DFT results

Formula, Symmetry, System, Theory, Remark, Result
a-InGaO (In:Ga = 1:2), -, "Ga atom (bonded to 4 O; 3.72 Å from the defect) at interstitial H (charge +1; as a hydroxyl; nearest metals Ga at 2.6 Å, Ga at 2.6 Å, Ga at 2.7 Å, Ga at 3.1 Å and In at 3.3 Å)", r2SCAN, "such values missed their lab check; a learned potential made the glass; includes a lasting rearrangement of the glass; the sign means little, as η is near 1", quadrupole interaction constant C_Q of the ⁷¹Ga nucleus -24.3 MHz; EFG tensor asymmetry 0.95
the gas-phase dissociation Se(SMe)2⁺ → Se(SMe) + SMe⁺ (rearranged), -, -, ωB97M-V//ωB97X-D3(BJ), not checked against measurements, reaction energy for dissociation at 0 K 1.91 eV
[TiCl2(OH)2(H2O)2]⁻ anion in water, -, "distorted Oh, 2S+1 = 2", ωB97M-V/SMD//B3LYP-D4 with no outer waters, -, IAO charge on Ti 1.21 e; average IAO charge per Cl ligand -0.69 e; mean IAO partial charge on the H₂O ligands 0.11 e; mean partial charge per coordinated hydroxide in the intrinsic atomic orbital basis -0.52 e; q_IAO(most positive H) 0.425 e; spin population at the Ti center 0.97
4H-SiC, #186, "Ti_Si-Cl_C complex, 4H polytype, charge +2, spin 1/2, on the quasi-cubic site of C and the quasi-cubic site of Si, about Cs symmetry, nucleus: Ti with 4 C at 1.96 to 2.34 Å, 1 Cl at 2.42 Å and 1 Si at 2.62 Å, part of the defect and with the most spin", PBEsol on HSE06 geometries, "transition-metal guests' couplings missed their lab check; much of the isotropic part may be the PAW potential's error; the orbital term is left out, and may be large", ⁴⁷Ti isotropic hyperfine coupling constant 21.8 MHz
c-In2O3, -, "Mo_In-Mg_In complex, charge +1, spin 1/2, on the In site with 6 O at a mean 2.18 Å and the In site with 6 O at a mean 2.19 Å, about C1 symmetry, nucleus: O with 1 Mo at 1.94 Å and 3 In at 2.29 to 2.32 Å, 1.94 Å from the atom with the most spin", HSE06, -, ¹⁷O HFC principal value Aii (lowest in magnitude) 2.81 MHz; principal component of A(¹⁷O) with the second-largest magnitude 4.66 MHz; ¹⁷O HFC principal value Aii (greatest in magnitude) -18.4 MHz; core-polarization contribution to the ¹⁷O isotropic hyperfine coupling constant 3.67 MHz
non-crystalline Y2Si2O7, -, "reaction Si-O + NH3 → Si-NH2 + H-O of one molecule with one Si-O bond, at a representative 1.64 Å Si–O bond, with the attacked Si coordinated by 4 O, and the leaving O by 2 Si and 1 Y at 101° and 121° to that bond", transition-state theory on r2SCAN+rVV10, "not checked against measurements; a learned potential made the glass; other bonds change too; may be several orders of magnitude too high; the search is unsure in glasses with a metal; the highest of 2 saddles; rough, as the saddle's unstable mode wasn't resolved; no tunnelling or back reaction", "log10(k/s⁻¹) at 25 °C, with the molecule already next to the bond 9.7"
clean (110) facet of NiAl, -, "ordered monolayer of the phosphonic acid C6H7O3P (R-PO(OH)2 → RPO3* + H2, R = phenyl), Γ = 3.46 molecules nm⁻², 2/cell", BEEF-vdW on rev-vdW-DF2 geometries, not checked against measurements, substrate workfunction (WF) before SAM deposition 4.91 eV
a-GaZnO (Ga:Zn = 1:5), -, "Zn atom (neighbours O at 1.93, 1.95 and 1.98 Å; H at 1.67 Å; nearest metal Zn at 2.55 Å; 1.67 Å from the defect) at an O vacancy holding one H (charge +1; as H on metal; the missing O was bonded to 5 Zn; nearest metals Zn at 2.1 Å, Zn at 2.1 Å, Zn at 2.4 Å, Zn at 2.4 Å and Zn at 2.8 Å)", r2SCAN ΔSCF, "not checked against measurements; a learned potential made the glass; without the cell's charged background, about 0.2 eV higher per unit of positive charge", Zn 2p XPS binding energy shift vs. the mean over Zn atoms in the defect-free film 0.50 eV
As1 Ga1, #216, "Te substituting for As at the Ga core of the Lomer edge dislocation, Burgers vector 1/2⟨110⟩, line along ⟨110⟩, glide plane (001), core structure: 5/7 ring, one defect per 16.0 Å of line", HSE06 on r2SCAN geometries, "the same calculation in r2SCAN missed its lab check in Si; includes the potential of a charged line, which depends on the cell; the crystal between the cell's cores is strongly sheared", binding energy to the dislocation (positive = attractive) at a Fermi level 0.28 eV above the VBM 0.79 eV; binding energy to the dislocation (positive = attractive) at a Fermi level 0.69 eV above the VBM 0.79 eV
unsupported (011) nanosheet comprising 8 cationic layers of orthorhombic Pca21-ZrO2, -, "polar axis along c, 3 HCl adsorbed on each surface per 38 Å² cell", one-shot HSE06 on r2SCAN+rVV10 orbitals and geometries, not checked against measurements; includes the effect of the field from its faces' net charge; it may have no barrier to the lower form; only metastable, "slab energy in excess of the bulk crystal and free HCl at 0 K, divided by the total area of both surfaces -0.023 J/m²; energy with respect to the bulk monoclinic (P21/c) phase and isolated HCl at 0 K 55.5 meV per cation"
Te1 Zn1, #216, "Co_Zn defect, total spin moment of 3 μB in the 0 charge state and 2 μB in the -1 charge state", HSE06, "such barriers missed their lab check, and real ones can be far lower", "Marcus-theory energy barrier to electron capture, initial charge 0 0.36 eV"
aqueous hydrolysis of the germanium model compound GeH2(GeH3)-GeH3 at the Ge-Ge bond, -, "direct reaction in pure water with 6 more waters included explicitly, no intermediate adduct", ωB97M-V/C-PCM//B3LYP-D4, "this method missed its lab check; no saddle was found, so a constrained structure stands in for it", Gibbs energy at 25 °C of transition state 1 (Ge–O formation with Ge–Ge scission) with respect to the infinitely separated reactants 177.6 kJ/mol
reaction CN* → C* + N* on Ir(211) precovered with 3.7 CHC per nm², -, in-plane cell area 1.09 nm², r2SCAN+rVV10//rev-vdW-DF2, "the same calculation in rev-vdW-DF2 missed its lab check on clean surfaces' barriers; the barrier may be far too high, as the path may not begin at the reactant's lowest pose; the layer rearranges into a higher form than its reference, and a lower one may exist; the search may have missed a lower arrangement of the layer", "activation energy (Ea) relative to the adsorbed reactant state 2.16 eV; reverse barrier referenced to the products adsorbed separately 1.58 eV; change in transition-state energy from the clean surface, with both energies relative to the gas 1.48 eV"
SiH3CH3* dissociation to CH3* and SiH3* on the Si-terminated CoSi2(111) surface at a precoverage of 5.4 Co nm⁻², -, in-plane cell area 1.12 nm², optB88-vdW//rev-vdW-DF2, not checked against measurements; an adsorbed state may be short-lived; it may split as it lands; the program warned about an electronic state, reaction energy with each species adsorbed separately -0.32 eV
AlCl3 adsorbed on Al/Cu-terminated θ-CuAl2(101), -, -, optB88-vdW//rev-vdW-DF2, the same calculation in rev-vdW-DF2 missed its lab check, ΔE_ads (negative for stable adsorption) -1.61 eV; formation energy E_f with respect to solid aluminum and gaseous HCl and H2 -4.90 eV
amorphous InGaZnO4 with a surface OH density of 6.9 nm⁻², -, "band of the Ga-C stretch of CH3 bonded to Ga (one mode per cell) at the reacting site after the step O-GaMe2* + H2O → O-GaMe(OH)* + CH4 (earlier: GaMe3 binds at O-H and loses Me as CH4), in-plane cell area of 1.2 nm²", r2SCAN+rVV10, "not checked against measurements; one small patch, and a learned potential made the glass; the product may have lower forms", IR intensity per cell with the field normal to the surface 20 km/mol
alpha-quartz GeO2, P3121, "vacancy of O next to interstitial H, charge -1, C2 symmetry, atom: the defect's H, with 1 O as neighbours", r2SCAN, the structure may be metastable in r2SCAN, H···O distance to the nearest acceptor that the O–H bond points toward 2.07 Å; donor–acceptor distance d(O···O) for the closest acceptor faced by O–H 2.53 Å; ∠O–H···O (nearest acceptor faced by O–H) 107 deg
"hydroxylated α-Al2O3(0001), with 15.3 bridging OH per nm²", -, "reaction O-H* + InMe2(dmp) → O-InMe(dmp)* + CH4 (first ligand exchange; dmp = 3-dimethylaminopropyl), in-plane supercell area of 1.37 nm²", r2SCAN+rVV10, -, ZPVE correction to ΔE‡ referenced to the adsorbed reactants -0.13 eV; zero-point vibrational energy (ZPVE) correction to the transition state energy with respect to the isolated reactants -0.11 eV; ΔZPE (separated reactants → separated products) -0.03 eV
"TiN(100) with 2 O substituted for each N at 2.8 per nm², from the bare surface", -, "recoil ejection of O from the surface, PKA: outermost O with 1 O–Ti bond to the surface, E_PKA = 8.519 eV, direction: outward normal, cell: 0.71 nm², temperature: 0 K, one trajectory", r2SCAN molecular dynamics, -, rise in potential energy 5.66 fs into the simulation 2.75 eV; rise in potential energy 12.96 fs into the simulation 4.91 eV; rise in potential energy 20.58 fs into the simulation 5.95 eV; rise in potential energy 31.89 fs into the simulation 6.82 eV; rise in potential energy 45.88 fs into the simulation 7.45 eV; rise in potential energy 59.19 fs into the simulation 7.67 eV
hafnon (HfSiO4), -, "Fe_Hf defect, net spin moment: 7 μB for charge +1, 6 μB for charge 0, metastable defect configuration for charge 0", r2SCAN, one charge would lose its carrier to a band; depends on the cell's size; such energies were too low in their lab check, "Eem^vert (e⁻ capture, initial q = +1) 5.78 eV; vertical valence-band-to-defect transition energy, initial charge +1 0.21 eV"
reaction Sc(Me-amd)Cp2(g) + 4 Al(CH3)3(g) → Al3Sc(s) + AlCp(g) + 19/2 C2H4(g) + 2 HCN(g) + 5 H2(g), -, "Me-amd: N,N'-dimethylacetamidinate", r2SCAN+rVV10//rev-vdW-DF2, "this method missed its lab check, putting depositions too far uphill", ΔEel for the reaction 14.79 eV; Gibbs free energy change at 200 °C for gaseous reactants and products each at 1 bar 6.37 eV; Gibbs free energy change at 300 °C for gaseous reactants and products each at 1 bar 4.87 eV; Gibbs free energy change at 400 °C for gaseous reactants and products each at 1 bar 3.38 eV
gaseous Ta(SiHBrCl)Br4, -, -, ωB97X-D3(BJ), -, magnitude of the dipole moment 0.81 D
α-GaN, -, "Os_Ga defect, minimum-energy configuration at every charge state", HSE06, not checked against measurements, "ε(+2/+1) − E_VBM at ΔV/V = -1.5% (hydrostatic) 0.980 eV; ε(+2/+1) − E_VBM at ΔV/V = +1.5% (hydrostatic) 1.027 eV; defect level E(+2/+1) − Ev, (001) biaxial strain of -2% 0.886 eV; defect level E(+2/+1) − Ev, (001) biaxial strain of +2% 0.987 eV; thermodynamic transition level (+2/+1) relative to the valence band maximum, uniaxial stress along [100] giving -1% strain, energetically preferred orientation 0.949 eV; thermodynamic transition level (+2/+1) relative to the valence band maximum, uniaxial stress along [100] giving +1% strain, energetically preferred orientation 0.992 eV"
"amorphous HfO2 surface with 6.7 nm⁻² OH, modified by OH→Br replacement at 0.8 nm⁻²", -, "recoil ejection of Br from the surface, PKA: outermost Br with 1 Br–Hf bond to the surface, E_PKA = 5.808 eV, direction: outward normal, cell: 1.19 nm², temperature: 0 K, one trajectory", r2SCAN molecular dynamics, a learned potential made the glass, height gained by the bromine atom after 14.8 fs 0.54 Å; height gained by the bromine atom after 28.3 fs 1.01 Å; height gained by the bromine atom after 44.8 fs 1.54 Å; height gained by the bromine atom after 61.3 fs 2.02 Å; height gained by the bromine atom after 79.3 fs 2.51 Å